First-principles data

DFT (PBE) gives P substituting for Se in HgSe (P3221) (1 in 12) a calculated HOMO-LUMO energy gap ΔEHL of 0.000 eV.
PBE+D3(BJ) predicts that Bi2Sb4Se2Te7 (P1) has a calculated HOMO-LUMO energy gap ΔEHL of 0.069 eV.